First-principles data

Bi<sub>In</sub><sup>×</sup> in BiHInRb in R3m (32-atom host supercell, chemical potentials taken from the elemental phases) was studied in r2SCAN (remark: doubtful), where its formation energy equals 1.3 eV.
Within r2SCAN, Va<sub>Ge</sub><sup>×</sup> (next to 3 Hf and 6 Ti) in GeHfTi in P31m (27-atom host supercell, chemical potentials taken from the elemental phases) is found to have a formation energy of 3.7 eV.
N<sub>i</sub><sup>×</sup> in Au<sub>9</sub>Mg<sub>2</sub>Mn in P4/mmm (24-atom host supercell, chemical potentials taken from the elemental phases) was studied in PBEsol, where its formation energy equals 2.6 eV.
Within HSE06, Va<sub>Au</sub><sup>×</sup> (5-fold site) in AgAu<sub>3</sub>Ga<sub>4</sub>Sr<sub>2</sub> in P-4m2 (30-atom host supercell, chemical potentials taken from the elemental phases) (remark: doubtful: it includes the strain energy of another functional's geometry) is found to have a formation energy of 1.6 eV.
Within LDA, Mn<sub>i</sub><sup>×</sup> in MgMnSn<sub>4</sub> in Fmmm (24-atom host supercell, chemical potentials taken from the elemental phases) (remark: doubtful: it includes the strain energy of another functional's geometry) is found to have a formation energy of 0.9 eV.
Within HSE06, Cu<sub>At</sub><sup>×</sup> in AtCuO<sub>2</sub>Sr<sub>2</sub> in R-3m (42-atom host supercell, chemical potentials taken from the elemental phases) is found to have a formation energy of 4.0 eV.
Within MS1, Va<sub>Sn</sub><sup>×</sup> (6-fold site) in Pt<sub>3</sub>Sn<sub>4</sub> in R-3m (28-atom supercell, Sn-rich conditions) (remark: doubtful: it includes the strain energy of another functional's geometry) is found to have a formation energy of 2.7 eV.
Va<sub>N</sub><sup>×</sup> (next to 3 In and 1 Sc) in ordered Sc<sub>0.2</sub>In<sub>0.6</sub>Ga<sub>0.2</sub>N in R3m (30-atom host supercell, chemical potentials taken from the elemental phases) was studied in r2SCAN, where its formation energy equals 2.0 eV.
Within PET-MAD-S 1.6 (machine-learned potential), C<sub>Si</sub><sup>×</sup> (next to 3 C and 1 Ge) in C<sub>3</sub>GeSi<sub>4</sub> in Pm (32-atom host supercell, chemical potentials taken from the elemental phases) is found to have a formation energy of 3.0 eV.
Within PBEsol, Va<sub>In</sub><sup>×</sup> in In<sub>2</sub>MnZr<sub>6</sub> in P-62m (27-atom host supercell, chemical potentials taken from the elemental phases) is found to have a formation energy of 2.8 eV.
Within PET-OMAD-S (machine-learned potential), Va<sub>Sc</sub><sup>×</sup> in GeMg<sub>2</sub>Sc in P4/mmm (32-atom host supercell, chemical potentials taken from the elemental phases) is found to have a formation energy of 1.6 eV.
Va<sub>Ga</sub><sup>×</sup> in BiGaO<sub>3</sub> in P2<sub>1</sub>/c (40-atom host supercell, chemical potentials taken from the elemental phases) was studied in AM05 (remark: doubtful: it includes the strain energy of another functional's geometry), where its formation energy equals 6.9 eV.